Calculated properties

When BiMnSe2I (C2/m) is calculated with r²SCAN+rVV10, the shear modulus is 23.0 GPa, the Young's modulus is 57.6 GPa, the Poisson ratio is 0.25, the density is 6.66 g/cm³, the hydrostatic bulk modulus is 38.2 GPa and the universal anisotropy index is 0.50.
We ran r2SCAN on intermetallic MgZr3Co4 (R-3m) and found that its mean Bader basin volume (Mg) is 5.5 Å³, its mean Bader basin volume (Zr) is 14.2 Å³ and its mean Bader basin volume (Co) is 19.4 Å³.
We ran r2SCAN on bcc lead and found that its states at Fermi level with spin-orbit coupling is 0.66 per eV per atom.
When cesium aluminum arsenide (Cs3Al2As3) (P2_1/m) is calculated with r²SCAN+rVV10, the field gradient Vzz (Al) is -1.85 ×10²¹ V/m², the field gradient's asymmetry (Al) is 0.69, the quadrupole coupling size (Al) is 6.55 MHz and the highest NQR line (Al) is 1.82 MHz.
We ran HSE06 on barium iron zirconium oxide (Ba3Fe2ZrO9) (P-3m1) and found that its calculated band gap is 0.00 eV.
We ran r²SCAN shifted to the HSE06 gap on lithium copper cadmium fluoride (LiCuCdF6) (P-31c) and found that its refractive index at 589 nm (across c) is 1.70 and its refractive index at 589 nm (along c) is 1.69.
We ran r²SCAN+rVV10 shifted to the HSE06 gap on calcium zinc antimonide (Ca2ZnSb2) (Pnma) and found that its refractive index at long wavelengths is 3.36, its electronic permittivity is 11.3, its refractive index at 589 nm is 4.28, its birefringence at long wavelengths is 0.089, its birefringence at 589 nm is 0.376 and its onset of direct absorption at 1 per μm is 0.90 eV.
When BiInWO6 (P-31c) is calculated with r2SCAN, the quadrupole coupling size (O) is 2.22 MHz and the highest NQR line (O) is 0.620 MHz.